DFT results

Within HSE06, As3 S1 Sc4 [Cmmm, No. 65] (+2% biaxial strain parallel to (001)) (remark: without LO-TO splitting) is found to have a maximum zone-center phonon frequency (no LO-TO splitting) of 283 cm^-1.
Within vdW-DF-cx, Ag2 Au2 Ca1 Sr1 [C2/m, No. 12] is found to have a density of states within about 0.4 eV of the Fermi energy of 0.346 states/eV per atom.
Cd1 Se1 Te2 Zn2 [P3m1, No. 156] was studied in PBEsol, where its lowest zone-center optical phonon frequency (negative if imaginary) equals 29.40 cm^-1.
Within HSE06, Al1 Co2 Ta1 [Fm-3m, No. 225] (under uniaxial strain of -1.5% in the [110] direction) (remark: without LO-TO splitting) is found to have a maximum zone-center phonon frequency (no LO-TO splitting) of 332 cm^-1.
Within PET-OMat-S (machine-learned potential), MoSiB4 [Immm] is found to have a compression modulus of 231 GPa.
Within r2SCAN, Co1 Ni1 Zr2 [P21/m, No. 11] (+1% (001) biaxial strain, out-of-plane dimension fixed) (remark: without LO-TO splitting) is found to have a maximum zone-center phonon frequency (no LO-TO splitting) of 209 cm^-1.
Within mBEEF, HfSH2 [R3m] is found to have an atomic volume of 10.8 Å^3/atom.
Within LDA, Hf1 Ru1 Zr4 [P4/mmm, No. 123] is found to have a density of states within about 0.2 eV of the Fermi energy of 1.007 states/eV per atom.
Within PBEsol, Ir1 W3 [Pm-3n, No. 223] (remark: without LO-TO splitting) is found to have a maximum zone-center phonon frequency (no LO-TO splitting) of 261 cm^-1.
Within WC, Co1 Ge2 [Cmce, No. 64] is found to have a density of states within about 0.4 eV of the Fermi energy of 0.450 states/eV per atom.
Within LDA (VWN), K1 Pb1 Sb1 [P63mc, No. 186] (remark: doubtful: the gap is so narrow that the bands may be inverted) is found to have an electron effective mass of 0.23 m0.
Br4 Ge1 Na2 [Cmmm, No. 65] was studied in MACE-MPA-0 (machine-learned potential), where its atomic volume equals 31.5 Å^3/atom.